r²SCAN+U run on CaMnBr₄ (Fdd2) finished: mass density = 3.83 g/cc, E_hull (compound itself excluded from the hull) = 40 meV/atom
PBE run on Li₂Co₅F₁₂ (P-1) finished: mass density = 4.03 g/cc, E_hull (compound itself excluded from the hull) = 34 meV/atom, cohesion energy = 4.17 eV per atom